{"formula": "cubic diamond (C)", "case": "substitutional Y impurity (Y_C), charge 0, spin 1/2, about Cs symmetry, nucleus: C with 4 C at 1.51 to 1.56 Å, 2.19 Å from the atom with the most spin, mean of 2 alike", "xc": "PBEsol on HSE06 geometries", "isotropic ¹³C hyperfine coupling a [MHz]": 25.9, "axial ¹³C hyperfine coupling b (A∥ = a + 2b) [MHz]": 2.74, "net spin on the atom (in its Voronoi cell) [electrons]": 0.024}
{"formula": "4H-SiC", "sg": "P6₃mc", "case": "Si-site Ga next to Si-site Sc (Ga_Si–Sc_Si), 4H polytype, charge -1, spin 1/2, on the hexagonal site of Si and the quasi-cubic site of Si, about Cs symmetry, nucleus: C with 3 Si at 1.84 to 1.85 Å and 1 Ga at 1.98 Å, 3.11 Å from the atom with the most spin, mean of 2 alike", "xc": "PBEsol on HSE06 geometries", "isotropic ¹³C hyperfine coupling a [MHz]": 3.25, "axial ¹³C hyperfine coupling b (A∥ = a + 2b) [MHz]": 3.81, "net spin on the atom (in its Voronoi cell) [electrons]": 0.036}